Calculated properties

OSG (SiCOH) with a Si-CH2-Si to Si-O-Si ratio of 1:3 (Si32C16O48H32 cell), reaction Si-C + H2S → Si-SH + H-C of one molecule with one Si-C bond, at one 1.84 Å bond picked as typical, with the attacked Si bonded to 3 O and 1 C, and the leaving C to 2 H and 2 Si at angles of 110°, 110° and 110° to the bond, with the molecule beside it, before it reacts | r²SCAN+rVV10 (remark: the glass is a bond-switching model) | internuclear distance r between the attacked silicon and the leaving carbon: 1.84 Å | Si–S distance (attacked atom to the molecule's S): 5.89 Å | distance between the S of the molecule and the transferred H: 1.34 Å | d(C_leaving–H_transferred): 4.40 Å